Calculated properties

## AlRhZnTa (space group F-43m)
PET-OMAD-S (machine-learned potential) results
V/N: 14.8 Å³ per atom

## Tl3YLa2Se6 (space group C2/m)
SevenNet-l3i5 (machine-learned potential) results
G_VRH: 16.81 GPa
Young's modulus E in the Hill approximation: 43.64 GPa
maximum phonon frequency at Γ (simulation cell): 145.2 cm⁻¹
formation energy referenced to the R-3m phases of LaTlSe2 and YTlSe2: 3.801 meV per atom
Hill-averaged Poisson ratio: 0.298
longitudinal sound velocity vl (polycrystalline): 3.038 km/s

## Cd2PbSeS2 (space group Cm)
MS1 results
remark: doubtful: the cell and its end members may not have kept one structure
formation energy referenced to the Imm2 phases of PbCd2S3 and PbCd2Se3: 0.746 meV per atom

## TiLa2MgO6 (space group C2/m)
DD-RSH-CAM results
calculated min. direct gap: 6.301 eV

## ordered BeS0.5Se0.5 (space group P-4m2)
r2SCAN results
unit-cell edge length a: 3.551 Å
lattice parameter c: 5.018 Å
ρ: 3.388 g/cm3
average nearest-neighbor distance: 2.155 Å
min. Se–1NN distance: 2.213 Å
maximum first-shell bond length around selenium: 2.213 Å

## PdCd (space group Pnma)
HSE06 results
remark: without LO-TO splitting
maximum zone-center phonon frequency (no LO-TO splitting): 177 cm⁻¹

## Rb2SiF2Cl4 (space group C2/m)
HSE06 results
V/N: 26.2 Å³ per atom

## Zr3Y (space group P63/mmc)
PBEsol results
V/N: 24.1 Å³ per atom

## Ga3Nb (space group I4/mmm)
HSE06 results
lowest ω_opt(Γ) (< 0 if imaginary): 96.47 cm⁻¹

## Hf4CN (space group I-4m2)
r2SCAN results
ρ: 12.77 g/cm3
average nearest-neighbor distance: 2.240 Å
unit-cell edge length a: 4.500 Å
lattice parameter c: 9.501 Å
average distance from the Hf site to its 3 nearest neighbors: 2.249 Å

## SiP (silicon phosphide) (space group R-3m), (0001)-plane biaxial strain: +2%, cell clamped out of plane
r²SCAN+D3(BJ) results
average nearest-neighbor distance: 2.280 Å
min. P–1NN distance: 2.280 Å
maximum first-shell bond length around phosphorus: 2.280 Å

## In2AuAg (space group Amm2)
PBEsol results
calculated band gap: 0.00 eV